Simulation summary

Task: estimate the PBEsol ΔSCF on r2SCAN geometries result for substitutional Ge paired with interstitial Na (Ge(Si)–Naᵢ) in Si (charge +1, atom: Na with 1 Ge at 2.51 Å and 9 Si at 2.51 to 2.79 Å, part of the defect) (remark: such values missed their lab check, which had only other elements; one k-point can split like atoms by about 0.3 eV).
Answer: Na 1s core-level shift with respect to the sodium interstitial in the +1 charge state 0.02 eV